When a surface O atom (bonded to H and 2 Hf, and to Zr of the adsorbate; 1.1 Å below the adsorbate-free surface's top heavy atom) beside the adsorbed product of the step O-H* + Zr(NMe2)4 → O-Zr(NMe2)3* + HNMe2 on amorphous HfO₂ with 6.7 OH groups/nm² (0.84 nm⁻² coverage) is calculated with r2SCAN+rVV10 (remark: one small patch, and a learned potential made the glass; the product may have lower forms), the internuclear distance of the oxygen-hydrogen bond is 0.96 Å, the shortest O–Hf bond length is 2.18 Å, the longest O–Hf bond is 2.30 Å and the surface–adsorbate O–Zr bond length is 2.49 Å.
When an O atom (bonded to 1 In and 2 Ga; 3.34 Å from the defect) at an O vacancy holding two H (charge +2; as one H on metal and a hydroxyl; the missing O was bonded to 3 Ga; nearest metals Ga at 1.9 Å, Ga at 2.2 Å, Ga at 2.3 Å, In at 3.5 Å and Ga at 3.7 Å) in amorphous indium-gallium oxide (1:5 In:Ga) is calculated with r2SCAN (remark: such values missed their lab check; a learned potential made the glass), the nuclear quadrupole coupling constant C_Q of ¹⁷O is 3.74 MHz and the electric field gradient asymmetry parameter is 0.07.
When a V atom (in C3H8O2V; bonded to 2 O and H, and to O of the surface) of the adsorbed product of the step O-VO(OiPr)2* → O-VHO(OiPr)* + Me2C=O (earlier: VO(OiPr)3 binds at O-H and loses OiPr as iPrOH) on (101) surface of α-cristobalite SiO₂ with a single-silanol density of 4.9 nm⁻² (0.61 nm⁻² coverage) is calculated with r2SCAN on r2SCAN+rVV10 geometries (remark: the product may have lower forms), the ground-state partial charge on V from Bader analysis is 2.04 e.
When a C atom (bonded to 2 H, C and Ru) of intact adsorbed RuCpEt(CO)2 on bare TiN(100) (coverage 0.86 per nm²) is calculated with r2SCAN+rVV10, the internuclear distance of the carbon-hydrogen bond is 1.10 Å, the bond distance R(C–C) is 1.52 Å, the internuclear distance of the carbon-ruthenium bond is 2.15 Å and the height above the topmost non-hydrogen atom of the adsorbate-free surface is 3.1 Å.